{"formula": "C16H14IN3S2", "sg": "P1", "case": "at 4.5 GPa", "xc": "rVV10", "remark": "doubtful: the cell isn't fully relaxed", "harmonic mean of the directional hole effective masses [m_e]": 5.393}